Calculated properties

Task: estimate the r2SCAN+rVV10 result for Th5PSe4 (space group I4/mmm, No. 139).
Answer: Th 6d partial density of states at the Fermi level per eV per Th atom 0.69, Th 5f partial density of states at the Fermi level per eV per Th atom 0.44, P 3p partial density of states at the Fermi level per eV per P atom 0.075 and Se 4p partial density of states at the Fermi level per eV per Se atom 0.039

Q: What does DFT-r2SCAN give for Hf2PtGe2 (space group C2/m, No. 12)?
A: The Hf 5d partial density of states at the Fermi level per eV per Hf atom is 0.50, the Pt 5d partial density of states at the Fermi level per eV per Pt atom is 0.14, the Ge 4s partial density of states at the Fermi level per eV per Ge atom is 0.011 and the Ge 4p partial density of states at the Fermi level per eV per Ge atom is 0.094.

Task: estimate the r2SCAN+rVV10 result for Cd2InBi5 (space group Cm, No. 8).
Answer: Cd 4d partial density of states at the Fermi level per eV per Cd atom 0.008, In 5s partial density of states at the Fermi level per eV per In atom 0.18, In 5p partial density of states at the Fermi level per eV per In atom 0.21, Bi 6s partial density of states at the Fermi level per eV per Bi atom 0.028 and Bi 6p partial density of states at the Fermi level per eV per Bi atom 0.43

Task: estimate the DFT-r2SCAN result for Y2ScZn2 (space group P4/mbm, No. 127).
Answer: Y 4d partial density of states at the Fermi level per eV per Y atom 0.93, Sc 3d partial density of states at the Fermi level per eV per Sc atom 1.19 and Zn 3d partial density of states at the Fermi level per eV per Zn atom 0.010

Q: What does DFT-r2SCAN give for ErRh2B2C (space group I4/mmm, No. 139)?
A: The Er 5d partial density of states at the Fermi level per eV per Er atom is 0.23, the Rh 4d partial density of states at the Fermi level per eV per Rh atom is 0.52, the B 2p partial density of states at the Fermi level per eV per B atom is 0.14 and the C 2p partial density of states at the Fermi level per eV per C atom is 0.27.

Q: What does DFT-r2SCAN give for CsNa4Hg3F12 (space group Im-3, No. 204)?
A: The Hg 5d partial density of states at the Fermi level per eV per Hg atom is 1.67 and the F 2p partial density of states at the Fermi level per eV per F atom is 0.83.

Task: estimate the DFT-r2SCAN result for Sr2CuRhO6 (space group I4/m, No. 87).
Answer: Sr 4d partial density of states at the Fermi level per eV per Sr atom 0.031, Cu 3d partial density of states at the Fermi level per eV per Cu atom 0.33, Rh 4d partial density of states at the Fermi level per eV per Rh atom 0.72 and O 2p partial density of states at the Fermi level per eV per O atom 0.15

Q: What does DFT-r2SCAN give for Y3Cu2 (space group P4/mbm, No. 127)?
A: The Y 4d partial density of states at the Fermi level per eV per Y atom is 1.17 and the Cu 3d partial density of states at the Fermi level per eV per Cu atom is 0.097.

Task: estimate the DFT-r2SCAN result for TaMnB3 (space group Cmcm, No. 63).
Answer: Ta 5d partial density of states at the Fermi level per eV per Ta atom 0.40, Mn 3d partial density of states at the Fermi level per eV per Mn atom 0.68 and B 2p partial density of states at the Fermi level per eV per B atom 0.065

Q: What does DFT-r2SCAN give for Sr3AgAu3 (space group C2/m, No. 12)?
A: The Sr 4d partial density of states at the Fermi level per eV per Sr atom is 0.62, the Ag 4d partial density of states at the Fermi level per eV per Ag atom is 0.031 and the Au 5d partial density of states at the Fermi level per eV per Au atom is 0.047.

Task: estimate the DFT-r2SCAN result for Sr2Pd4AuGe3 (space group P-4m2, No. 115).
Answer: Sr 4d partial density of states at the Fermi level per eV per Sr atom 0.38, Pd 4d partial density of states at the Fermi level per eV per Pd atom 0.28, Au 5d partial density of states at the Fermi level per eV per Au atom 0.11, Ge 4s partial density of states at the Fermi level per eV per Ge atom 0.046 and Ge 4p partial density of states at the Fermi level per eV per Ge atom 0.62

Q: What does DFT-r2SCAN give for Ca3Ni6Sb4As2 (space group Immm)?
A: The Ca 3d partial density of states at the Fermi level per eV per Ca atom is 0.28, the Ni 3d partial density of states at the Fermi level per eV per Ni atom is 0.62, the Sb 5s partial density of states at the Fermi level per eV per Sb atom is 0.042, the Sb 5p partial density of states at the Fermi level per eV per Sb atom is 0.34, the As 4s partial density of states at the Fermi level per eV per As atom is 0.030 and the As 4p partial density of states at the Fermi level per eV per As atom is 0.29.

Q: What does DFT-r2SCAN give for Ca2Rh2Ge (space group C2/c)?
A: The Ca 3d partial density of states at the Fermi level per eV per Ca atom is 0.17, the Rh 4d partial density of states at the Fermi level per eV per Rh atom is 0.43, the Ge 4s partial density of states at the Fermi level per eV per Ge atom is 0.043 and the Ge 4p partial density of states at the Fermi level per eV per Ge atom is 0.52.

Q: What does DFT-r2SCAN give for Sc12Ni6In (space group Im-3, No. 204)?
A: The Sc 3d partial density of states at the Fermi level per eV per Sc atom is 0.89, the Ni 3d partial density of states at the Fermi level per eV per Ni atom is 0.39, the In 5s partial density of states at the Fermi level per eV per In atom is 0.009 and the In 5p partial density of states at the Fermi level per eV per In atom is 0.37.

Q: What does DFT-r2SCAN give for LaPd2SnBi (space group P4/nmm)?
A: The La 5d partial density of states at the Fermi level per eV per La atom is 0.52, the La 4f partial density of states at the Fermi level per eV per La atom is 0.11, the Pd 4d partial density of states at the Fermi level per eV per Pd atom is 0.22, the Sn 5s partial density of states at the Fermi level per eV per Sn atom is 0.072, the Sn 5p partial density of states at the Fermi level per eV per Sn atom is 0.29 and the Bi 6s partial density of states at the Fermi level per eV per Bi atom is 0.028.

Q: What does r2SCAN+rVV10 give for BiTeSe4 (space group P2/m, No. 10)?
A: The Bi 6s partial density of states at the Fermi level per eV per Bi atom is 0.21, the Bi 6p partial density of states at the Fermi level per eV per Bi atom is 0.035, the Te 5s partial density of states at the Fermi level per eV per Te atom is 0.15, the Te 5p partial density of states at the Fermi level per eV per Te atom is 0.045 and the Se 4p partial density of states at the Fermi level per eV per Se atom is 0.62.

Q: What does r2SCAN+rVV10 give for K3Pb2NpTe6 (space group C2/m, No. 12)?
A: The Pb 6s partial density of states at the Fermi level per eV per Pb atom is 0.27, the Pb 6p partial density of states at the Fermi level per eV per Pb atom is 0.025, the Np 6d partial density of states at the Fermi level per eV per Np atom is 0.12, the Np 5f partial density of states at the Fermi level per eV per Np atom is 0.46, the Te 5s partial density of states at the Fermi level per eV per Te atom is 0.002 and the Te 5p partial density of states at the Fermi level per eV per Te atom is 0.57.

Q: What does DFT-r2SCAN give for SrNi2Sn (space group P63/mmc, No. 194)?
A: The Sr 4d partial density of states at the Fermi level per eV per Sr atom is 0.28, the Ni 3d partial density of states at the Fermi level per eV per Ni atom is 0.65, the Sn 5s partial density of states at the Fermi level per eV per Sn atom is 0.022 and the Sn 5p partial density of states at the Fermi level per eV per Sn atom is 0.46.

Q: What does DFT-r2SCAN give for Ba8PdAu2In (space group P2/m)?
A: The Ba 5d partial density of states at the Fermi level per eV per Ba atom is 0.91, the Pd 4d partial density of states at the Fermi level per eV per Pd atom is 0.048, the Au 5d partial density of states at the Fermi level per eV per Au atom is 0.019, the In 5s partial density of states at the Fermi level per eV per In atom is 0.073 and the In 5p partial density of states at the Fermi level per eV per In atom is 1.40.

Q: What does DFT-r2SCAN give for Ti6NiGe2 (space group P-62m)?
A: The Ti 3d partial density of states at the Fermi level per eV per Ti atom is 0.71, the Ni 3d partial density of states at the Fermi level per eV per Ni atom is 0.31, the Ge 4s partial density of states at the Fermi level per eV per Ge atom is 0.008 and the Ge 4p partial density of states at the Fermi level per eV per Ge atom is 0.12.

Q: What does DFT-r2SCAN give for PdInGa5 (space group P4/mmm, No. 123)?
A: The Pd 4d partial density of states at the Fermi level per eV per Pd atom is 0.23, the In 5s partial density of states at the Fermi level per eV per In atom is 0.10, the In 5p partial density of states at the Fermi level per eV per In atom is 0.26, the Ga 4s partial density of states at the Fermi level per eV per Ga atom is 0.11 and the Ga 4p partial density of states at the Fermi level per eV per Ga atom is 0.33.

Q: What does r2SCAN+rVV10 give for NiTh6Cl15 (space group Im-3m, No. 229)?
A: The Ni 3d partial density of states at the Fermi level per eV per Ni atom is 0.67, the Th 6d partial density of states at the Fermi level per eV per Th atom is 0.48, the Th 5f partial density of states at the Fermi level per eV per Th atom is 0.086 and the Cl 3p partial density of states at the Fermi level per eV per Cl atom is 0.018.

Q: What does DFT-r2SCAN give for ZrTi2TaN4 (space group P2/m, No. 10)?
A: The Zr 4d partial density of states at the Fermi level per eV per Zr atom is 0.39, the Ti 3d partial density of states at the Fermi level per eV per Ti atom is 0.86, the Ta 5d partial density of states at the Fermi level per eV per Ta atom is 0.60 and the N 2p partial density of states at the Fermi level per eV per N atom is 0.12.

Q: What does DFT-r2SCAN give for CoNi2CuAl4 (space group R-3m, No. 166)?
A: The Co 3d partial density of states at the Fermi level per eV per Co atom is 0.46, the Ni 3d partial density of states at the Fermi level per eV per Ni atom is 0.24, the Cu 3d partial density of states at the Fermi level per eV per Cu atom is 0.053 and the Al 3p partial density of states at the Fermi level per eV per Al atom is 0.15.

Q: What does DFT-r2SCAN give for Nb2CS MAX phase?
A: The Nb 4d partial density of states at the Fermi level per eV per Nb atom is 0.74, the C 2p partial density of states at the Fermi level per eV per C atom is 0.079 and the S 3p partial density of states at the Fermi level per eV per S atom is 0.12.

Task: estimate the DFT-r2SCAN result for Hf3Mn4Si4 (space group Immm, No. 71).
Answer: Hf 5d partial density of states at the Fermi level per eV per Hf atom 0.38, Mn 3d partial density of states at the Fermi level per eV per Mn atom 0.64 and Si 3p partial density of states at the Fermi level per eV per Si atom 0.099

Q: What does DFT-r2SCAN give for GdPd2Al3 (space group P6/mmm, No. 191)?
A: The Gd 5d partial density of states at the Fermi level per eV per Gd atom is 0.60, the Gd 4f partial density of states at the Fermi level per eV per Gd atom is 0.034, the Pd 4d partial density of states at the Fermi level per eV per Pd atom is 0.21 and the Al 3p partial density of states at the Fermi level per eV per Al atom is 0.36.

Task: estimate the r2SCAN+rVV10 result for AuRuTe4 (space group P2/m, No. 10).
Answer: Au 5d partial density of states at the Fermi level per eV per Au atom 0.047, Ru 4d partial density of states at the Fermi level per eV per Ru atom 0.77, Te 5s partial density of states at the Fermi level per eV per Te atom 0.011 and Te 5p partial density of states at the Fermi level per eV per Te atom 0.34

Q: What does DFT-r2SCAN give for LaAg2Al5 (space group Immm, No. 71)?
A: The La 5d partial density of states at the Fermi level per eV per La atom is 0.63, the La 4f partial density of states at the Fermi level per eV per La atom is 0.13, the Ag 4d partial density of states at the Fermi level per eV per Ag atom is 0.062 and the Al 3p partial density of states at the Fermi level per eV per Al atom is 0.22.

Task: estimate the DFT-r2SCAN result for Sc4Pt2CuAu (space group R-3m).
Answer: Sc 3d partial density of states at the Fermi level per eV per Sc atom 0.68, Pt 5d partial density of states at the Fermi level per eV per Pt atom 0.22, Cu 3d partial density of states at the Fermi level per eV per Cu atom 0.11 and Au 5d partial density of states at the Fermi level per eV per Au atom 0.13

Q: What does DFT-r2SCAN give for SrPdTl2 (space group Cmcm, No. 63)?
A: The Sr 4d partial density of states at the Fermi level per eV per Sr atom is 0.37, the Pd 4d partial density of states at the Fermi level per eV per Pd atom is 0.21, the Tl 6s partial density of states at the Fermi level per eV per Tl atom is 0.087 and the Tl 6p partial density of states at the Fermi level per eV per Tl atom is 0.61.

Q: What does DFT-r2SCAN give for Co4Al (space group I4/m, No. 87)?
A: The Co 3d partial density of states at the Fermi level per eV per Co atom is 0.65 and the Al 3p partial density of states at the Fermi level per eV per Al atom is 0.21.